Computed values

| Crystal | Space group | Method | Result |
|---|---|---|---|
| La2InSbO7 | Imma | DFT (r2SCAN) | elastic constant C$_{44}$ 88.1 GPa; elastic constant C$_{55}$ 78.3 GPa; elastic constant C$_{66}$ 73.5 GPa |
| Ag5BiO4 | P21/c | DFT (r2SCAN) | elastic constant C$_{46}$ 4.3 GPa |